First-principles data

Compound  Symmetry  System  Functional  Remark  Result
β-Si3N4  P63/m, No. 176  substitutional Y on the Si site (YSi)  DFT-r2SCAN  -  nearest-neighbour distance d_NN of Y (neighbour: N), charge -3 2.12 Å; off-center distance of the Y dopant, charge state -3 0.27 Å
intermediate of the gas-phase ligand exchange Ru(acac)2(CO)2 + AlCl3 → Ru(acac)Cl(CO)2 + Al(acac)Cl2  -  singlet, with both the old and the new bonds; acac: acetylacetonate  PBE0-D3(BJ)//ωB97X-D3(BJ)  not checked against measurements  enthalpy relative to the separated reactants at 298 K -151.4 kJ mol⁻¹
initially bare diamond(100), with symmetric dimers (2×1), after adsorbing 11.9 HF per nm²  -  1.01 nm² cell  r²SCAN+rVV10  from a provisional projection; r2SCAN+rVV10's magnetism here may be an artefact  mean ICOHP of the intact C–C back bonds before modification, for surface C bonded to 1 F of the added atoms -12.84 eV; average back-bond ICOHP to C after surface modification (unbroken bonds, surface C with 1 added F) -10.34 eV
gas-phase dissociation Mg(SiMe3)Cl → MgCl + SiMe3  -  -  PBE0-D3(BJ)//ωB97X-D3(BJ)  not checked against measurements  bond dissociation energy (BDE) at 0 K 2.31 eV
intermediate of the gas-phase ligand exchange Pt(acac)2 + SiH(CH3)3 → PtH(acac) + Si(CH3)3(OC(CH3)(CHC(CH3)(O)))  -  singlet, whose only reacting bonds are the old Pt-O and the new Pt-H; acac: acetylacetonate  ωB97X-D3(BJ)  -  S − S(separated reactants) at 298 K and 1 bar -154.7 J/(mol K); length of the additional Pt-Si bond between the two reactants 2.31 Å; order of the additional platinum-silicon bond between the two reacting species from Mayer analysis 0.92; Hirshfeld partial charge summed over the first reactant's atoms 0.06 e
the reaction W(CH3)6* → W(CH2)(CH3)5* + H* on Si-terminated tetragonal WSi2(112) precovered with 4.8 I per nm²  -  1.24 nm² cell  RPBE//rev-vdW-DF2  the surface itself rearranges; the layer rearranges into a higher form than its reference, and a lower one may exist; a lower path, on which other bonds change too, may exist; only an estimate, as no saddle converged; the clean surface's value is doubtful  difference in gas-referenced transition-state energy between the covered and clean surfaces (covered − clean) 2.63 eV
3C-SiC  F-43m, No. 216  substitutional Cl on the C site (ClC), charge +2, 1 unpaired electron  DFT-PBEsol  from a small supercell, whose images affect the defect strongly  Cl self-force constant (same in all directions) 9.5 eV/Å²
amorphous indium gallium zinc oxide with an atomic ratio of In:Ga:Zn = 10:1:1  -  O atom (bonded to 4 In; 3.25 Å from the defect) at interstitial H (charge -1; as a hydroxyl; nearest metals In at 2.7 Å, In at 2.8 Å, In at 2.8 Å, In at 3.0 Å and In at 3.0 Å)  HSE06 on r²SCAN geometries  such values missed their lab check; a learned potential made the glass; metals trap two of the electrons, and in HSE06 such forms are almost never as stable as charge +1; includes a lasting rearrangement of the glass  C_Q(¹⁷O) 3.93 MHz
reaction Rh(CH2CHCHCH2)(Cp)* → Rh(CH2CHCHCH2)* + (Cp)* on Rh(211) precovered with 7.9 O per nm²  -  1.78 nm² cell  rev-vdW-DF2  the layer rearranges into a higher form than its reference, and a lower one may exist; the saddle is mainly another motion than the bond's breaking  stretched Rh-C bond length in the TS geometry (bond breaking) 2.24 Å; absolute value of the transition-state imaginary frequency, frozen slab 44 cm^-1; q_ads(TS), net Bader charge 0.49 e; ΔZPE‡ (forward) -0.04 eV
uncovered (111) face of copper  -  band of the symmetric C-H stretch of CH3 bonded to C (one mode per cell) at the reacting site after the step EtSH → SEt* + H* (EtSH dissociates at a bond to H), 0.9 nm² cell  DFT-PBEsol  not checked against measurements; the product may have lower forms  surface-normal component of the infrared intensity per cell 0.3 km/mol
HfF4 (100) surface  -  reaction Hf* + 4 F* + DME(g) → Hf vacancy + HfF4(DME)(g) (DME = 1,2-dimethoxyethane) at a top Hf atom (originally bonded to 6 F), 1.52 nm² cell  ωB97M-V//r²SCAN+rVV10  not checked against measurements  overall reaction energy per removed atom 2.16 eV
amorphous InGaZnO4 (cooled at 3 K/ps)  -  O atom (neighbours Ga at 1.78 Å (which has 4 O), Zn at 1.98 Å (4 O), In at 2.08 Å (6 O); 3.25 Å from the defect) at an O vacancy with one H 3.4 Å away (charge -1; as H on metal; the missing O was bonded to 2 Ga and 2 Zn; the metals nearest to the vacant site are Zn at 1.3 Å, Zn at 1.6 Å, Ga at 2.3 Å, In at 2.8 Å and Ga at 3.2 Å)  DFT-r2SCAN  such values missed their lab check; a learned potential made the glass; it may ionize in a larger cell; metals trap two of the electrons, and in HSE06 such forms are almost never as stable as charge +1  C_Q(¹⁷O) 4.76 MHz; asymmetry parameter of the nuclear quadrupole interaction 0.50
five-coordinate site of α-AlF3(01-12)  -  reaction Al* + 3 F* + iPrOH(g) → Al vacancy + AlF2(OiPr)(g) + HF(g) at a top Al atom (originally bonded to 5 F), 1.92 nm² cell  rev-vdW-DF2//r²SCAN+rVV10  r2SCAN+rVV10 missed its lab check on which materials etch  overall reaction energy per removed atom 5.21 eV
gaseous Ru(C2H4)(CO)4  -  name: tetracarbonyl(ethylene)ruthenium  B2GP-PLYP-D3(BJ)//ωB97X-D3(BJ)  not checked against measurements  EA (adiabatic, anion made up of loosely associated fragments) 0.84 eV; anion vertical detachment energy (anion consists of loosely bound fragments) 2.59 eV
amorphous indium gallium zinc oxide with an atomic ratio of In:Ga:Zn = 2:1:3  -  In atom (bonded to 4 O; to 5 O without the defect; 2.16 Å from the defect) at an O vacancy (charge 0; the missing O was bonded to 2 In and 1 Zn; nearest metals In at 1.7 Å, In at 2.2 Å, Zn at 2.4 Å, In at 3.0 Å and In at 3.1 Å)  LAK on r²SCAN geometries  such values missed their lab check, which had only other elements; a learned potential made the glass  C_Q(¹¹⁵In) -244 MHz
cleavage of SiHCl3* into SiHCl2* and Cl* on CsCl-structured RuSi(110) with Ru/Si termination and 12.3 preadsorbed O per nm²  -  0.97 nm² cell  r²SCAN+rVV10//rev-vdW-DF2  the same calculation in rev-vdW-DF2 missed its lab check on clean surfaces' barriers; the layer has a lower arrangement that the search missed; the barrier may be too high, as the path starts above the reactants' lowest state; the surface itself rearranges; counts from the reactant's rearranged layer; the top may be too high, as its layer is in a higher form than the reactant's; the search may have missed a lower arrangement of the layer; may include a further rebuilding of the surface  transition-state level on the energy profile, with the gas-phase reactant as zero 2.65 eV
Ge(100)-(2×1), with one Br on each dimer atom  -  etch step H(g) → H (on the site's neighbour Ge), with the surface's Ge-Ge parted (the first reaction of H• near the Ge-Ge back bond of (*Ge)2(*GeBr)GeBr), 1.28 nm² cell  r²SCAN+rVV10  this method missed its lab check on barriers; a lower path may exist; another bond may react more easily; semilocal DFT tends to lower or remove radicals' barriers; the saddle may be that of another motion  activation barrier relative to the adsorbed reactants 0.02 eV; relative TS energy (separated reactants = 0) -0.07 eV; E_a,rev 0.99 eV; ΔE‡_overall (maximum of E_j − E_i with state j after state i) 0.02 eV
SiF2I* → SiFI* + F* on Si-terminated HfSi(210) (b < c < a)  -  -  RPBE//rev-vdW-DF2  -  transition-state energy relative to the adsorbed reactant 0.30 eV
gas-phase oxidative addition Rh(C2H4)Cp + HF → RhH(C2H4)CpF  -  -  ωB97M-V//ωB97X-D3(BJ)  this method missed its lab check on transition metals' reaction enthalpies  heat of reaction ΔH at 298 K -48.9 kJ mol⁻¹; ΔG of reaction at 100 °C and 1 bar 4.1 kJ mol⁻¹; ΔG of reaction at 200 °C and 1 bar 18.4 kJ mol⁻¹; ΔG of reaction at 300 °C and 1 bar 32.8 kJ mol⁻¹; ΔG of reaction at 400 °C and 1 bar 47.1 kJ mol⁻¹
Y_Hf near the a-HfO2/a-InGaZn4O7 interface  -  0.7 Å into the amorphous HfO2 from interface 1, at a site bonded to 5 O  TASK  one site in one model; shallow levels aren't counted  stable charge state at the a-InGaZn4O7 VBM 1 e; charge state of lowest formation energy at the conduction band minimum of amorphous InGaZn4O7 -1 e
the aqueous cleavage of the Si-O bond of Si(OSiH3)(CH3)2-OSiH3 (a cluster model of a low-k organosilicate) by two HF  -  3 further explicit waters, etchant at 1 mol/L, its parts already together, an alternative to the lowest path found, associative path  r²SCAN-D4/SMD//B3LYP-D4  this method missed its lab check  Gibbs free energy of activation ΔG‡ at 25 °C for the greatest climb from the reactants or any previously reached minimum 76.2 kJ mol⁻¹
interfacial N at coincident Cu(111)/Ti(0001)  -  one solute atom per 0.66 nm², matched at 4:3 surface cells, rotated by 30°, Ti strained by -0.6% and -0.6%  RPBE  the same calculation in r2SCAN missed its lab check; an idealized interface, with no sites tried inside the Ti; a lower, rearranged form isn't counted; the conductor would break within itself first  Rice-Wang ΔW_sep per solute, solute retained on the cleaved Cu surface (< 0 embrittling) 3.28 eV
NiSi  Pnma, No. 62  substrate-free layer, 3 nm thick, parallel to the (010) plane, 18 atomic layers, with 3.5 H atoms/nm² adsorbed in an ordered layer on the top face, 300 K, current along [100], by projection on atomic spheres  DFT-r2SCAN  -  fraction of the ballistic conductance carried by surface states (more than 75% of their weight within 5 Å of the surface) 0.0 %
ordered Hf0.5Zr0.5O2  Pc, No. 7  C–C defect pair (CO–CO), polar orthorhombic phase, Hf and Zr in alternate (001) planes, charge +4, at a 4-fold site of O, C1 symmetry, local vibrational mode: the 3rd highest of 4  DFT-r2SCAN  its lab check passed, but had no case like this; the structure may be metastable in r2SCAN  change in harmonic wavenumber when both of the defect's carbon-12 atoms are replaced by carbon-13 -13.3 cm^-1
α-cristobalite SiO2(101) with 4.9 single silanols per nm²  -  band of the O-H stretch of hydrogen-bonded OH bonded to Si (mixed with the O-H stretch of weakly hydrogen-bonded OH bonded to Hf and Si; the higher in wavenumber of 2 such; one mode per cell) at the reacting site after the step O-HfCl3* + glycol → O-HfCl2(OCH2CH2OH)* + HCl (earlier: HfCl4 binds at O-H and loses Cl as HCl), 1.6 nm² cell  r²SCAN+rVV10  the product may have lower forms  average interatomic distance in the bonds that stretch 0.968 Å; bond-parallel Cartesian force constant k_∥ between the two bonded atoms 46.1 eV/Å²; contribution of the assigned motion to the band 77 %; d(H···Cl) 2.26 Å
GaAs  -  As–H defect pair (As_Ga–H_i), charge 0, spin 1/2, about C3v symmetry, nucleus: Ga with 4 As at 2.44 to 2.45 Å, 2.45 Å from the atom with the most spin, mean of 6 alike  PBEsol on HSE06 geometries  this charge is never the stable one; rough, as it's sensitive to the k-mesh; the isotropic part lacks core polarization  isotropic hf interaction constant a of ⁶⁹Ga -5.06 MHz; ⁶⁹Ga anisotropic hyperfine parameter b (A∥ = a + 2b) 0.56 MHz
uncovered (0001) face of ruthenium  -  band of the Ru-O stretch of O bonded to Mo and Ru (mixed with the Mo-Cl stretch of Cl bonded to Mo; the higher in wavenumber of 2 such; one mode per cell) at the reacting site before the step MoO2Cl* → MoO2* + Cl* (earlier: MoO2Cl2 dissociates at its bond to Cl), 1.0 nm² cell  rev-vdW-DF2  such values missed their lab check in r2SCAN+rVV10  vibrational frequency in the harmonic approximation 418 cm^-1
the aqueous cleavage of the In-O bond of In(OH)F(H2O)-OIn(OH)2(H2O) (a cluster model of In2O3) by HF  -  3 further explicit waters, etchant at 1 mol/L, a path on which the metal first binds the new group  LC-ωPBE-D3(BJ)/SMD//B3LYP-D4  this method missed its lab check; includes the metal's uptake of water; the metal may hold too few waters; forms with a further bridge, which can be much lower, were left out  reactant-complex free energy at 25 °C, referenced to the free reactants -75.4 kJ mol⁻¹; Gibbs free energy change at 25 °C from the separated reactants to transition state 1 (In-F bond-forming step) -34.3 kJ mol⁻¹; Gibbs free energy of the product complex relative to the separated reactants at 25 °C -61.9 kJ mol⁻¹
H2* + I* → HI* + H* at the (111) facet of Al3Sc terminated by both Al and Sc, with 6.0 I per nm² already preadsorbed  -  1.16 nm² cell  rev-vdW-DF2  not checked against measurements  reaction energy with each species adsorbed separately 0.67 eV
beta-Ga2O3  C2/m  Ca on Ga's site next to a vacancy of O, charge +1, on the Ga site with 4 O at 1.84 to 1.87 Å, the O site with 3 Ga at 1.84 to 1.94 Å and the Ga site with 6 O at 1.94 to 2.07 Å  DFT-r2SCAN  such values missed their lab check  O 1s E_B(defective) − E_B(pristine) in the initial-state picture for an atom 3.5 Å from the defect centre 0.21 eV; O 1s E_B(defective) − E_B(pristine) in the initial-state picture for an atom 3.7 Å from the defect centre -0.17 eV; initial-state O 1s core-level binding-energy shift relative to the perfect crystal (single atom 3.8 Å from the defect center, lower value of the 2 inequivalent sites at that distance) 0.42 eV; initial-state O 1s core-level shift (CLS, binding-energy scale) from pristine bulk for one atom in the shell 3.8 Å from the defect center, higher in value of the shell's 2 site classes 0.55 eV; O 1s E_B(defective) − E_B(pristine) in the initial-state picture for an atom 3.9 Å from the defect centre 0.93 eV; O 1s E_B(defective) − E_B(pristine) in the initial-state picture for an atom 4.2 Å from the defect centre 0.72 eV
TiSi2  Fddd  Y migration by the vacancy mechanism, on Ti's site, paired with a vacancy of Ti, axes a < b < c  optB86b-vdW on r²SCAN geometries  not checked against measurements; an upper bound; activation energies built on it missed their lab check  diffusion barrier along [10-1] 3.63 eV; upper bound on the migration barrier for three-dimensional diffusion 3.68 eV; E_saddle,max (solute hops) − E_min (solute–vacancy pair) 3.26 eV
monoclinic ZrO2  P21/c, No. 14  Sc–Ta defect pair (ScZr–TaZr), charge -1, spin 1/2, about C1 symmetry, nucleus: O with 1 Ta at 2.02 Å and 2 Zr at 2.09 to 2.15 Å, 2.02 Å from the atom with the most spin  r²SCAN on HSE06 geometries  -  C_Q(¹⁷O) -1.39 MHz; local spin population from Voronoi analysis 0.027 electrons